Relaxed structures from a DFT study of these cases:
- the reaction C8H17S* → C8H17* + S* at a full inhibitor layer of 1-octanethiol (bound by OctSH → C8H17S* + ½ H2; 5.7 per nm²) on bare Ru(0001)
- the reaction C8H17S* → C8H16 + SH* at a full inhibitor layer of 1-octanethiol (bound by OctSH → C8H17S* + ½ H2; 5.7 per nm²) on bare Ru(0001)

They can include metastable forms and reference structures, such as a clean host or a free molecule. Learned potentials proposed many of the starting structures, and made any amorphous part.

A slab (C64H137Ru100S9), relaxed in r2SCAN+rVV10 with the first 50 atoms held:
310
Lattice="13.485 0 0 -6.7425 11.6784 0 0 0 35" pbc="T T F"
Ru 0 1.557 6
Ru 2.697 1.557 6
Ru 5.394 1.557 6
Ru 8.091 1.557 6
Ru 10.788 1.557 6
Ru -1.349 3.893 6
Ru 1.348 3.893 6
Ru 4.045 3.893 6
Ru 6.742 3.893 6
Ru 9.439 3.893 6
Ru -2.697 6.229 6
Ru 0 6.229 6
Ru 2.697 6.229 6
Ru 5.394 6.229 6
Ru 8.091 6.229 6
Ru -4.046 8.564 6
Ru -1.349 8.564 6
Ru 1.348 8.564 6
Ru 4.045 8.564 6
Ru 6.742 8.564 6
Ru -5.394 10.9 6
Ru -2.697 10.9 6
Ru 0 10.9 6
Ru 2.697 10.9 6
Ru 5.394 10.9 6
Ru 1.348 0.779 8.126
Ru 4.045 0.779 8.126
Ru 6.742 0.779 8.126
Ru 9.439 0.779 8.126
Ru 12.136 0.779 8.126
Ru 0 3.114 8.126
Ru 2.697 3.114 8.126
Ru 5.394 3.114 8.126
Ru 8.091 3.114 8.126
Ru 10.788 3.114 8.126
Ru -1.349 5.45 8.126
Ru 1.348 5.45 8.126
Ru 4.045 5.45 8.126
Ru 6.742 5.45 8.126
Ru 9.439 5.45 8.126
Ru -2.697 7.786 8.126
Ru 0 7.786 8.126
Ru 2.697 7.786 8.126
Ru 5.394 7.786 8.126
Ru 8.091 7.786 8.126
Ru -4.046 10.121 8.126
Ru -1.349 10.121 8.126
Ru 1.348 10.121 8.126
Ru 4.045 10.121 8.126
Ru 6.742 10.121 8.126
Ru 0.002 1.538 10.247
Ru 2.696 1.558 10.237
Ru 8.079 1.559 10.229
Ru -1.355 3.898 10.239
Ru 4.048 3.899 10.228
Ru 6.751 3.886 10.25
Ru 9.438 3.889 10.217
Ru -2.696 6.221 10.238
Ru 0.005 6.229 10.23
Ru 2.69 6.231 10.237
Ru 8.096 6.228 10.241
Ru 1.35 8.571 10.249
Ru 4.043 8.568 10.235
Ru -5.397 10.892 10.247
Ru 5.388 10.898 10.231
Ru 5.423 1.54 10.284
Ru 10.786 1.553 10.253
Ru 1.35 3.908 10.255
Ru 5.39 6.243 10.254
Ru -4.044 8.572 10.263
Ru -1.352 8.555 10.257
Ru 6.742 8.565 10.264
Ru -2.7 10.888 10.262
Ru -0.015 10.911 10.259
Ru 2.683 10.91 10.268
Ru 1.383 0.808 12.315
Ru 4.046 0.781 12.3
Ru 9.455 0.756 12.329
Ru 12.118 0.808 12.305
Ru -0.002 3.093 12.294
Ru 5.378 3.138 12.304
Ru 8.107 3.133 12.298
Ru 10.794 3.119 12.306
Ru 2.695 3.152 12.291
Ru 4.072 5.412 12.286
Ru -1.329 5.463 12.292
Ru 1.383 5.454 12.327
Ru 6.72 5.474 12.315
Ru 9.45 5.451 12.277
Ru 8.097 7.733 12.332
Ru -2.696 7.768 12.322
Ru 0.013 7.802 12.33
Ru 2.717 7.806 12.311
Ru 5.411 7.793 12.328
Ru -1.352 10.109 12.318
Ru 1.352 10.099 12.289
Ru 4.046 10.149 12.324
Ru 6.765 10.138 12.319
Ru -4.073 10.112 12.353
Ru 6.718 0.73 12.577
S -0.027 6.206 14.037
S 2.673 1.722 14.061
S 8.139 1.772 14.092
S 12.071 2.337 14.114
S 5.408 4.677 14.125
S 9.393 6.835 14.147
S 3.958 8.655 14.069
S -5.478 10.433 14.273
S -0.71 10.965 14.371
H -1.838 11.566 14.854
H 8.186 5.088 15.249
H 4.031 6.252 15.321
H 9.937 4.853 15.401
H 10.796 0.893 15.528
C 9.126 5.576 15.517
H 2.424 9.745 15.53
H 12.531 0.531 15.612
C 11.789 1.334 15.649
H 6.29 1.791 15.61
H 3.505 4.578 15.566
C 4.372 5.244 15.563
H 6.981 8.668 15.601
C 1.942 1.954 15.735
C 7.325 2.119 15.725
H 1.446 2.928 15.692
H -1.095 4.9 15.698
C -0.717 5.926 15.723
H -4.731 8.657 15.694
C 3.113 8.912 15.699
C 7.87 9.293 15.722
H 1.187 1.169 15.826
H 7.332 3.207 15.807
H -1.565 6.615 15.774
H 2.525 8.005 15.863
H 4.673 10.06 16.637
H 8.176 0.403 16.706
H 3.746 2.612 16.727
H 3.443 0.887 16.839
H 1.088 5.427 16.781
H 5.99 5.914 16.798
H 0.687 7.143 16.805
C 4.07 9.168 16.844
C 8.007 1.468 16.907
C 2.952 1.867 16.861
C 11.909 2.182 16.898
H -0.607 2.697 16.9
H 11.143 2.967 16.879
C 5.161 5.196 16.854
C 0.256 6.138 16.864
C 9.086 6.199 16.895
H 4.772 8.329 16.929
H 5.617 4.205 16.967
H -3.516 6.834 17.04
H 8.218 6.858 16.969
C -5.638 10.133 16.988
H -4.783 10.82 16.966
H 6.949 10.762 17.001
H 8.99 1.928 17.06
H 9.863 4.467 17.932
H 8.108 4.573 17.928
C 9.025 5.17 18.023
H 3.808 6.458 17.978
H 6.249 1.02 18.066
H 3.502 4.741 18.147
C 4.305 5.486 18.083
H 2.707 10.254 18.109
H 12.528 0.56 18.169
H 10.801 0.865 18.206
C 11.779 1.362 18.178
C 7.154 1.634 18.162
C 2.252 2.069 18.201
H 6.806 2.673 18.228
H 1.771 3.057 18.209
H -0.995 5.003 18.205
C -0.461 5.963 18.201
H -4.689 8.664 18.238
C 3.304 9.335 18.154
H 1.436 1.339 18.288
H -1.234 6.738 18.29
H 2.581 8.514 18.252
H 7.043 8.639 18.324
C 7.912 9.309 18.269
H 5.893 6.247 19.32
H 4.911 10.179 19.322
H 8.27 0.264 19.397
H 3.654 0.963 19.405
C 3.159 1.942 19.417
C 11.964 2.206 19.432
H -0.528 2.676 19.409
H 3.964 2.687 19.363
H 11.24 3.032 19.421
H 5.681 4.51 19.412
H 1.177 5.2 19.373
C 5.128 5.459 19.363
C 9.067 5.84 19.392
C 0.454 6.025 19.416
H 1.046 6.949 19.388
H 4.777 8.432 19.434
C 4.187 9.358 19.395
C 7.886 1.291 19.45
H 8.764 1.943 19.544
H -3.479 6.403 19.481
H 8.265 6.586 19.45
C -5.509 10.165 19.526
H -4.611 10.796 19.486
H 7.123 10.856 19.547
H 9.695 4.099 20.502
H 7.966 4.392 20.546
H 6.178 0.733 20.641
C 8.942 4.894 20.578
C 4.306 5.616 20.633
H 3.755 6.565 20.605
H 12.515 0.575 20.72
C 7.012 1.446 20.688
C 11.809 1.417 20.724
C 2.384 2.107 20.717
H 6.552 2.444 20.681
H 1.875 3.081 20.711
H 3.543 4.827 20.67
H -0.956 5.062 20.724
C -0.322 5.958 20.726
H 2.614 8.712 20.711
C 3.382 9.498 20.68
H 2.836 10.45 20.661
H 10.807 0.969 20.761
H 1.585 1.354 20.755
H -1.009 6.814 20.779
H -4.655 8.636 20.774
C 7.991 9.342 20.806
H 7.08 8.729 20.85
H 5.717 4.609 21.905
H 1.228 5.074 21.93
C 5.156 5.554 21.895
C 9.103 5.614 21.912
H 5.915 6.348 21.864
C 4.221 9.427 21.948
H 4.986 10.213 21.926
H 8.23 0.261 22.008
H 3.758 1.03 21.977
C 7.776 1.26 21.99
C 3.236 1.996 21.972
H 8.61 1.973 22.02
C 12.037 2.253 21.975
H -0.431 2.667 21.957
H 4.025 2.759 21.952
H 11.36 3.117 21.962
C 0.56 5.944 21.967
H -3.387 6.078 21.95
H 8.383 6.439 21.967
H 1.217 6.824 21.962
H 4.766 8.474 21.972
C -5.393 10.183 22.071
H -4.459 10.761 22.05
H -6.203 10.924 22.084
H 9.607 3.862 23.052
H 7.911 4.29 23.111
C 8.921 4.714 23.126
H 6.109 0.697 23.225
C 6.913 1.442 23.231
H 6.413 2.418 23.179
H 1.88 3.092 23.223
H 3.598 4.874 23.207
C 4.35 5.672 23.18
H 3.786 6.612 23.169
H 2.615 8.791 23.226
C 3.391 9.567 23.217
H 2.859 10.525 23.189
H 12.504 0.602 23.262
H 10.814 1.061 23.279
H 1.649 1.357 23.27
C 11.832 1.469 23.265
C 2.42 2.137 23.25
H -0.902 5.04 23.251
C -0.239 5.913 23.263
H -0.894 6.791 23.3
H -4.651 8.604 23.324
C 8.036 9.356 23.348
H 7.092 8.797 23.37
C 9.157 5.442 24.442
C 5.221 5.605 24.426
H 5.965 6.406 24.425
C 7.706 1.34 24.526
C 3.265 2.061 24.514
C 12.075 2.298 24.518
H -0.39 2.694 24.534
H 4.008 2.862 24.538
H 5.767 4.658 24.474
H 1.281 4.989 24.507
H -3.307 5.831 24.494
C 0.639 5.874 24.507
H 8.476 6.291 24.546
C 4.222 9.482 24.489
H 4.982 10.267 24.51
H 8.185 0.361 24.617
H 3.806 1.113 24.565
H 8.496 2.095 24.559
H 11.392 3.151 24.564
H 1.292 6.75 24.554
H 4.739 8.521 24.557
C -5.319 10.2 24.608
H -4.361 10.726 24.628
H -6.106 10.957 24.658
H 9.004 4.786 25.302
H 4.631 5.697 25.341
H 7.07 1.481 25.402
H 11.931 1.708 25.425
H 2.652 2.144 25.414
H 0.042 5.851 25.42
H 3.606 9.591 25.383
H -5.385 9.592 25.512

A molecule (C8H16), relaxed in r2SCAN+rVV10:
24
C8H16
C 1.635 -1.066 3.595
C 1.023 -0.019 2.675
C 0.561 -0.599 1.344
C -0.042 0.44 0.408
C -0.499 -0.143 -0.923
C -1.085 0.911 -1.865
C -1.566 0.326 -3.152
C -1.088 0.628 -4.354
H 1.957 -0.631 4.543
H 2.505 -1.533 3.13
H 0.917 -1.858 3.819
H 0.172 0.459 3.173
H 1.751 0.778 2.486
H -0.173 -1.392 1.53
H 1.411 -1.085 0.848
H 0.694 1.231 0.223
H -0.892 0.925 0.903
H -1.246 -0.925 -0.742
H 0.345 -0.636 -1.419
H -1.92 1.406 -1.354
H -0.336 1.683 -2.067
H -2.356 -0.418 -3.069
H -1.469 0.158 -5.252
H -0.298 1.361 -4.477
